Simulation summary

Within r2SCAN, silicon on the nitrogen site (Si_{N}) (3-fold site) in SrN6 [Fddd] (substitution level 1/36) is found to have a substitutional energy of 2.82 eV.
Within PBEsol, La5RuTe4 [I4/m] is found to have a bulk modulus B0 of 55 GPa.